{"formula": "α-cristobalite SiO2(101) with 4.9 single silanols per nm²", "case": "band of the bend of OH bonded to Sn (the lower in wavenumber of 2 such; 2 modes per cell) at the reacting site before the step Sn-O-H* + HfCl4 → Sn-O-HfCl3* + HCl (earlier: SnCl4 binds at O-H and loses Cl as HCl, then H2O replaces the grafted group's Cl with OH, releasing HCl (three times)), 1.6 nm² cell", "xc": "DFT (PBEsol)", "remark": "such values missed their lab check in r2SCAN+rVV10", "harmonic freq. (intensity-weighted avg.) [cm⁻¹]": 868}